HgZn4SeTe4 (Cm, no. 8), +0.75% biaxial strain in the (001) plane | hybrid DFT (HSE06) (remark: without LO-TO splitting) | highest zone-center phonon frequency: 202 cm-1
Rb4HClBr2 (P2/m, no. 10), -3% uniaxial strain along [001] | DFT (r2SCAN) (remark: without LO-TO splitting) | highest zone-center phonon frequency: 468 cm-1
Ba2ZrTiS6 (Fm-3m, no. 225) | DFT (PBEsol) (remark: without LO-TO splitting) | highest zone-center phonon frequency: 451 cm-1
Mg6Ga3Si2Ge (C2, no. 5), -2.4% biaxial strain in the (001) plane | DFT (r2SCAN) (remark: without LO-TO splitting) | highest zone-center phonon frequency: 366 cm-1
CoCu5 (Cmmm) | PET-OMat-S (machine-learned potential) (remark: without LO-TO splitting) | highest zone-center phonon frequency: 255 cm-1
ZnLaAg2 (R-3m, no. 166) | PET-OMAD-S (machine-learned potential) (remark: without LO-TO splitting) | highest zone-center phonon frequency: 153 cm-1
MnCo2Pd (P4mm, no. 99) | DFT (PBEsol) (remark: without LO-TO splitting) | highest zone-center phonon frequency: 267 cm-1
NbVC (P4/nmm, no. 129) | DFT (PBEsol) (remark: without LO-TO splitting) | highest zone-center phonon frequency: 676 cm-1
CoSn2 (I4/mcm, no. 140) | SevenNet-0 (machine-learned potential) (remark: without LO-TO splitting) | highest zone-center phonon frequency: 212 cm-1
ICl (P2_1/c, no. 14) | rVV10 (remark: without LO-TO splitting) | highest zone-center phonon frequency: 291 cm-1
LiNaAl2S4 (I-4, no. 82) | DFT (PBEsol) (remark: without LO-TO splitting) | highest zone-center phonon frequency: 441 cm-1
Sn2SSe2Te (P3m1, no. 156) | rev-vdW-DF2 (remark: without LO-TO splitting) | highest zone-center phonon frequency: 271 cm-1
CaAl2O4 (P2_1/m, no. 11), +1.6% biaxial strain in the (001) plane | DFT (PBEsol) (remark: without LO-TO splitting) | highest zone-center phonon frequency: 689 cm-1
LaBiO2Te (I4mm) | PET-OMat-S (machine-learned potential) (remark: without LO-TO splitting) | highest zone-center phonon frequency: 388 cm-1
ScInN2 (R-3m) | DFT (PBEsol) (remark: without LO-TO splitting) | highest zone-center phonon frequency: 610 cm-1
TiPdCoGa (F-43m, no. 216) | DFT (r2SCAN) (remark: without LO-TO splitting) | highest zone-center phonon frequency: 247 cm-1
YAgSeS (P3m1), +0.5% biaxial strain in the (0001) plane | DFT (PBEsol) (remark: without LO-TO splitting) | highest zone-center phonon frequency: 321 cm-1
Ga4Al2P5Sb (P3m1), on the lattice of Ga4Al2As5Sb | DFT (r2SCAN) (remark: doubtful: differences from other cells or methods may come from unequal k-meshes, smearings or other settings; without LO-TO splitting) | highest zone-center phonon frequency: 391 cm-1
Sc2Ti2O7 (C2/m, no. 12) | DFT (PBEsol) (remark: without LO-TO splitting) | highest zone-center phonon frequency: 871 cm-1
rock-salt ZrN (Fm-3m, no. 225), +6.75% shear strain between [001] and [110] | rVV10 (remark: without LO-TO splitting) | highest zone-center phonon frequency: 469 cm-1
Hf4ZnSnN2 (P-6m2, no. 187) | DFT (PBEsol) (remark: without LO-TO splitting) | highest zone-center phonon frequency: 541 cm-1
CuIn (P63/mmc), +3% uniaxial strain along [1-100], other dimensions held | hybrid DFT (HSE06) (remark: without LO-TO splitting) | highest zone-center phonon frequency: 220 cm-1
Rb2CaMgSb2 (P-4m2, no. 115) | DFT (r2SCAN) (remark: without LO-TO splitting) | highest zone-center phonon frequency: 221 cm-1
LaFeSi3 (I4mm, no. 107) | HSE12s (remark: without LO-TO splitting) | highest zone-center phonon frequency: 392 cm-1
Mg4LaAl3 (P4/mmm, no. 123) | PET-MAD-S 1.6 (machine-learned potential) (remark: without LO-TO splitting) | highest zone-center phonon frequency: 399 cm-1
SrCa3Ag6Ga2 (R3m, no. 160) | PET-OMat-S (machine-learned potential) (remark: without LO-TO splitting) | highest zone-center phonon frequency: 175 cm-1
Ga3AlSbP3 (Pm, no. 6), on the lattice of Ga3AlSbAs3 | DFT (PBEsol) (remark: without LO-TO splitting) | highest zone-center phonon frequency: 352 cm-1
TlBiCl6 (P312, no. 149), on the lattice of InBiCl6 | SevenNet-0+D3(BJ) (machine-learned potential) (remark: without LO-TO splitting) | highest zone-center phonon frequency: 248 cm-1
CuHg2AlSe4 (I-42m) | DFT (r2SCAN) (remark: without LO-TO splitting) | highest zone-center phonon frequency: 335 cm-1
SnGeSi (P-3m1, no. 164) | DFT (LDA) (remark: without LO-TO splitting) | highest zone-center phonon frequency: 414 cm-1
BeAu2Br4 (I-42m, no. 121) | DFT (r2SCAN) (remark: without LO-TO splitting) | highest zone-center phonon frequency: 466 cm-1
AgGaSn2 (P4/mmm, no. 123) | DFT (PBEsol) (remark: without LO-TO splitting) | highest zone-center phonon frequency: 122 cm-1